{"compound": "LaSn2", "space_group": "Cmmm", "system": "element: La", "method": "GGA-PBE", "field gradient Vzz at La [10²¹ V/m²]": 3.87, "asymmetry η of the gradient at La": 0.75, "quadrupole coupling of ¹³⁹La [MHz]": 19.26, "frequency of ¹³⁹La's highest NQR line [MHz]": 3.88}